Calculated properties

GW (G0W0@PBE) predicts that antifluorite dilithium selenide (Fm-3m) has a calculated min. direct gap of 5.105 eV. PBEsol gives NaSbN2 (R-3m) an electron band mass of 0.19 m_e. PET-OMAD-S (machine-learned potential) gives TiNbN2 (P-6m2) a bulk modulus K of 275 GPa. PBEsol gives calcite-type GaBO3 (R-3c) an electron band mass of 0.58 m_e. PET-OMat-S (machine-learned potential) predicts that TiSiC2 (R3m) (+1% uniaxial strain along [1-100]) has a strain energy of 0.843 meV per atom and a uniaxial tensile stress (negative in compression) of 2.478 GPa. TPSS gives wurtzite ZnSe (P63mc) (remark: doubtful: it includes the strain energy of another functional's geometry) an enthalpy of formation of -0.67 eV per atom. Experiment gives ZnSe (F-43m) a formation enthalpy of -159.1 kJ/mol, or -0.8245 eV/atom (298 K). PET-OMAD-S (machine-learned potential) gives TaV2B6 (R-3m) a GH of 214.3 GPa, a Hill-averaged Young's modulus of 505.3 GPa, a highest Γ-point phonon frequency of the simulation cell of 941.5 cm-1, a ΔH_mix relative to TaB2 (P6/mmm) and VB2 (P6/mmm) of 21.16 meV per atom, a VRH Poisson's ratio of 0.179 and a longitudinal wave velocity of the polycrystalline aggregate of 8.367 km s⁻¹. PBE predicts that AlB2-type scandium diboride (P6/mmm) (remark: without LO-TO splitting) has a maximum zone-center phonon frequency (no LO-TO splitting) of 750 cm-1.